Simulation summary

the reactant complex of the gas-phase reaction MoOCl4 + Si(OH)(OSiH3)3 → MoO(OSi(OSiH3)3)Cl3 + HCl, singlet; second reactant: a molecular model of a lone silanol; surface modeled: silica
functional: ωB97X-D3(BJ)
S − ΣS(free reactants) at 298 K, 1 bar: -201.7 J/(mol K)
q_Hirshfeld (first reactant fragment): 0.00 e